Formula & Case & Method & Remark & Ligand uptake energy (negative = exothermic) [eV] \\
\hline
surface-fluorinated wurtzite ZnO(101̄0), θ(F) = 11.9 nm⁻² & reaction Zn* + F* + Htfac(g) → Zn(tfac)* + HF(g) (tfac = trifluoroacetylacetonate) at a top Zn atom (originally bonded to 4 F and 1 O), surface area of 1.34 nm² per cell & r2SCAN+rVV10 & not checked against measurements; the surface is metastable, as it has a lower form & -0.51 \\
amorphous form of AlOF & reaction Al* + CO(g) → Al(CO)* at a top Al atom (originally bonded to 4 F and 2 O), 1.39 nm² cell of a rebuilt version of the surface & rev-vdW-DF2//r2SCAN+rVV10 & not checked against measurements; a state may be metastable; one site of one small amorphous model & 0.01 \\
amorphous HfF4 & reaction Hf(acac)2* + F* + Hacac(g) → Hf(acac)3* + HF(g) at a top Hf atom (originally bonded to 6 F), 1.39 nm² cell & r2SCAN+rVV10 & not checked against measurements; a state may be metastable; crowded by its periodic images; includes a rearrangement of the surface; one site of one small amorphous model & 0.42 \\
amorphous form of AlF₃ & reaction Al(CH3)2* + F* + CH4(g) → Al(CH3)3* + HF(g) at a top Al atom (originally bonded to 5 F), surface area of 1.39 nm² per cell & rev-vdW-DF2//r2SCAN+rVV10 & not checked against measurements; a state may be metastable; one site of one small amorphous model & 2.87 \\
5-fold site on the ScF₃(100) surface & reaction Sc* + F* + HCOOH(g) → Sc(HCOO)* + HF(g) at a top Sc atom (originally bonded to 5 F), surface area of 1.62 nm² per cell & RPBE//r2SCAN+rVV10 & not checked against measurements & -0.22 \\
(100) face of β-ZrF₄ & reaction Zr(hfac)2* + F* + Hhfac(g) → Zr(hfac)3* + HF(g) at a top Zr atom (originally bonded to 6 F), surface area of 1.54 nm² per cell & r2SCAN+rVV10 & not checked against measurements; a state may be metastable; crowded by its periodic images & 0.18 \\
fluorinated α-Al₂O₃(0001) with 15.3×10¹⁴ F/cm² & reaction Al* + TMEDA(g) → Al(TMEDA)* (TMEDA = tetramethylethylenediamine) at a top Al atom (originally bonded to 3 O and 3 F), surface area of 1.37 nm² per cell & r2SCAN+rVV10 & not checked against measurements; a state may be metastable & -0.46 \\
fluorinated (1̄11) surface of monoclinic HfO₂ with 18.3 F atoms per nm² & reaction Hf* + F* + H(Me2amd)(g) → Hf(Me2amd)* + HF(g) (Me2amd = N,N'-dimethylacetamidinate) at a top Hf atom (originally bonded to already come out onto the surface, 6.3 Å from its site, and has 6 F), 1.31 nm² cell of a rebuilt version of the surface & RPBE//r2SCAN+rVV10 & not checked against measurements; the surface has many rebuilt forms, and lower ones may exist; the surface is metastable, as it has a lower form & 1.42 \\
Co(0001) surface with an adatom & reaction Co(CO)2* + CO(g) → Co(CO)3* at the added Co atom (originally bonded to 3 Co), surface area of 1.31 nm² per cell & RPBE//r2SCAN+rVV10 & not checked against measurements; a state may be metastable & -0.77 \\
fluorinated monoclinic ZrO2(-111), with 18.0 F per nm² & reaction Zr* + CO(g) → Zr(CO)* at a top Zr atom (originally bonded to already come out onto the surface, 6.4 Å from its site, and has 6 F), in a rebuilt form of the surface, 1.33 nm² cell & r2SCAN+rVV10 & not checked against measurements; a state may be metastable; the surface has many rebuilt forms, and lower ones may exist; the surface is metastable, as it has a lower form & -0.58 \\
(101) facet of anatase TiO₂, fluorinated with 10.3 F per nm² & reaction Ti(acac)2* + F* + Sn(acac)2(g) → Ti(acac)3* + SnF(acac)(g) at a top Ti atom (originally bonded to 4 O and 2 F), surface area of 1.16 nm² per cell & ωB97M-V//r2SCAN+rVV10 & not checked against measurements; a state may be metastable; crowded by its periodic images & 0.50 \\
LaF₃(0001) & reaction La(C2H5)* + F* + Zn(C2H5)2(g) → La(C2H5)2* + ZnF(C2H5)(g) at a top La atom (originally bonded to 9 F), surface area of 1.33 nm² per cell & r2SCAN+rVV10 & not checked against measurements; a state may be metastable & 1.78 \\
MgF₂(110) & reaction Mg* + F* + SiH4(g) → MgH* + SiH3F(g) at a top Mg atom (originally bonded to 5 F), surface area of 1.58 nm² per cell & rev-vdW-DF2//r2SCAN+rVV10 & not checked against measurements; a state may be metastable & 1.32 \\
In₂O₃(111) (bixbyite, Ia-3, fluorinated surface, 3.4 F/nm²) & reaction In(NH3)* + NH3(g) → In(NH3)2* at a top In atom (originally bonded to 3 O and 3 F), surface area of 1.78 nm² per cell & r2SCAN+rVV10 & not checked against measurements; a state may be metastable & 1.21 \\
GaF3(01-12) at its fivefold site & reaction Ga(OCH3)* + F* + CH3OH(g) → Ga(OCH3)2* + HF(g) at a top Ga atom (originally bonded to 5 F), 2.01 nm² cell & rev-vdW-DF2//r2SCAN+rVV10 & not checked against measurements; a state may be metastable & 0.24 \\
Y₂O₃(111) (bixbyite, Ia-3, fluorinated surface, 3.1 F/nm²) & reaction Y* + F* + Al(CH3)3(g) → Y(CH3)* + AlF(CH3)2(g) at a top Y atom (originally bonded to 3 O and 3 F), surface area of 1.94 nm² per cell & RPBE//r2SCAN+rVV10 & not checked against measurements & 1.03 \\
GaN(0001), with three F for every four top Ga atoms & reaction Ga* + F* + Hacac(g) → Ga(acac)* + HF(g) at a top Ga atom (originally bonded to 3 N and 3 F), surface area of 1.40 nm² per cell & r2SCAN+rVV10 & not checked against measurements; the polar slab has an unscreened field & -1.64 \\
InF₃(011̄2) & reaction In* + CO(g) → In(CO)* at a top In atom (originally bonded to 6 F), surface area of 1.17 nm² per cell & ωB97M-V//r2SCAN+rVV10 & not checked against measurements & -0.25 \\
fluorinated (1̄11) surface of monoclinic HfO₂ with 18.3 F atoms per nm² & reaction Hf(NMe2)2* + F* + HNMe2(g) → Hf(NMe2)3* + HF(g) at a top Hf atom (originally bonded to already come out onto the surface, 6.3 Å from its site, and has 6 F), 1.31 nm² cell of a rebuilt version of the surface & rev-vdW-DF2//r2SCAN+rVV10 & not checked against measurements; the surface has many rebuilt forms, and lower ones may exist; the surface is metastable, as it has a lower form & 0.99 \\
SnF₄(001) & reaction Sn(acac)3* + F* + Hacac(g) → Sn(acac)4* + HF(g) at a top Sn atom (originally bonded to 6 F), surface area of 1.65 nm² per cell & HSE06-D3(BJ)//r2SCAN+rVV10 & not checked against measurements; a state is an ion pair, not a neutral adsorbed molecule; a state may be metastable; crowded by its periodic images & 0.15 \\
β-ZrF4(100) & reaction Zr* + F* + Ga(NMe2)3(g) → Zr(NMe2)* + GaF(NMe2)2(g) at a top Zr atom (originally bonded to 6 F), 1.54 nm² cell & ωB97M-V//r2SCAN+rVV10 & not checked against measurements & -0.04 \\
MgCl₂(101̄4) & reaction Mg* + NMe3(g) → Mg(NMe3)* at a top Mg atom (originally bonded to 5 Cl), surface area of 1.56 nm² per cell & rev-vdW-DF2//r2SCAN+rVV10 & not checked against measurements & -1.03 \\